DFT-PBEsol run on TaNbO5 (space group Pmn21), (100) surface, 7.6 Å film (remark: doubtful: it includes the strain energy of another functional's geometry) finished: surface energy = 0.7 J/m^2
PET-OMAD-S (machine-learned potential) run on NbTa (space group Cmmm), (100) surface, 4.9 Å film finished: surface energy = 2.5 J/m^2
SevenNet-l3i5 (machine-learned potential) run on MnFeTe2(10-10) slab (space group P-3m1), film thickness 7.2 Å finished: surface energy = 0.3 J/m^2
PET-OMat-S (machine-learned potential) run on Al3PAs2(1 0 0) slab (space group I-4m2), film thickness 7.9 Å finished: surface energy = 0.7 J/m^2
DFT-PBEsol run on BiAs (space group C2/m), (100) surface, 7.2 Å film finished: surface energy = 0.3 J/m^2
PET-MAD-S 1.6 (machine-learned potential) run on Ti2InC MAX phase(11-20) slab, film thickness 4.7 Å finished: surface energy = 2.3 J/m^2
PET-OMat-S (machine-learned potential) run on MnP-type NiSi(0 0 1) slab (space group Pnma), film thickness 11.0 Å finished: surface energy = 1.8 J/m^2
PET-MAD-S 1.6 (machine-learned potential) run on TaNO (space group C2/m), (001) surface, 6.4 Å film finished: surface energy = 1.2 J/m^2
DFT-PBE run on Cr2Tl(1 0 0) slab (space group I4/mmm), film thickness 7.6 Å (remark: doubtful: it includes the strain energy of another functional's geometry) finished: surface energy = 1.1 J/m^2
DFT (LDA) run on alpha-V2O5(0 1 0) slab (space group Pmmn), film thickness 11.5 Å (remark: doubtful: it includes the strain energy of another functional's geometry) finished: surface energy = 1.0 J/m^2
DFT (LDA) run on ZrGa3(1 0 0) slab (space group I4/mmm), film thickness 3.9 Å finished: surface energy = 1.8 J/m^2
PBE+D3(BJ) run on SnSiO4 (space group I41/amd), (110) surface, 9.3 Å film (remark: doubtful: it includes the strain energy of another functional's geometry) finished: surface energy = 1.3 J/m^2
optB86b-vdW run on Sn2SSe(11-20) slab (space group R-3m), film thickness 8.3 Å (remark: doubtful: it includes the strain energy of another functional's geometry) finished: surface energy = 0.4 J/m^2
DFT-PBEsol run on rock-salt PbSe(0 0 1) slab (space group Fm-3m), film thickness 12.4 Å finished: surface energy = 0.2 J/m^2
DFT-PBEsol run on YSeH(11-20) slab (space group P-6m2), film thickness 9.5 Å finished: surface energy = 1.2 J/m^2
DFT-PBEsol run on vacancy-ordered double perovskite Cs2HfCl6(1 1 0) slab, film thickness 10.9 Å finished: surface energy = 0.1 J/m^2
MACE-MPA-0+D3(BJ) (machine-learned potential) run on MgCd4Se3Te2(11-20) slab (space group R3m), film thickness 6.6 Å finished: surface energy = 0.4 J/m^2
DFT-PBE run on O3-KCrS2(11-20) slab, film thickness 3.6 Å finished: surface energy = 0.4 J/m^2
DFT-PBE run on Ga2AlAs2Sb(11-20) slab (space group P3m1), film thickness 8.3 Å finished: surface energy = 0.5 J/m^2
DFT-PBE run on TeO2(0 1 0) slab (space group P212121), film thickness 9.9 Å (remark: doubtful: it includes the strain energy of another functional's geometry) finished: surface energy = 0.4 J/m^2
RPBE run on CuPt-ordered InGaAs2(11-20) slab (space group R3m), film thickness 4.2 Å (remark: doubtful: it includes the strain energy of another functional's geometry) finished: surface energy = 0.3 J/m^2
r²SCAN+D4 run on Al5P2As3 (space group I-4m2), (100) surface, 5.9 Å film (remark: doubtful: it includes the strain energy of another functional's geometry) finished: surface energy = 1.1 J/m^2
revPBE+D3(BJ) run on β-Ge3N4(0001) slab, film thickness 4.6 Å (remark: doubtful: it includes the strain energy of another functional's geometry) finished: surface energy = 2.3 J/m^2
DFT-PBEsol run on CaBrCl(1 1 0) slab (space group P2/m), film thickness 3.5 Å finished: surface energy = 0.3 J/m^2
DFT (LDA) run on Ge2SbAuTe5(11-20) slab (space group P3m1), film thickness 6.4 Å (remark: doubtful: it includes the strain energy of another functional's geometry) finished: surface energy = 0.5 J/m^2
PET-OMat-S (machine-learned potential) run on In2Al5(1 0 0) slab (space group C2/m), film thickness 8.9 Å finished: surface energy = 0.7 J/m^2
LAK run on Cd2Hg3SeTe4(1 0 0) slab (space group Imm2), film thickness 9.1 Å (remark: doubtful: it includes the strain energy of another functional's geometry) finished: surface energy = 0.2 J/m^2
DFT-PBE run on γ-Y2Si2O7(0 1 0) slab (space group P21/c), film thickness 16.2 Å (remark: doubtful: it includes the strain energy of another functional's geometry) finished: surface energy = 0.9 J/m^2
DFT-PBE run on Y2Al2GeSi(0 1 0) slab (space group Amm2), film thickness 6.0 Å (remark: doubtful: it includes the strain energy of another functional's geometry) finished: surface energy = 1.3 J/m^2
DFT-PBEsol run on In3PAsSb(11-20) slab (space group P3m1), film thickness 4.4 Å finished: surface energy = 0.4 J/m^2
DFT-PBE run on ScAlN2 (space group P3m1), (11-20) surface, 8.3 Å film (remark: doubtful: it includes the strain energy of another functional's geometry) finished: surface energy = 1.5 J/m^2
DFT-PBEsol run on rutile RuO2(1 0 0) slab, film thickness 11.2 Å finished: surface energy = 1.7 J/m^2